Computed values

Within DFT-HSE06, the (100) surface of RhPt8Pd2 [C2/m] (13.6 Å film) (remark: doubtful: it includes the strain energy of another functional's geometry) is found to have a surface energy per unit area of 1.77 J/m².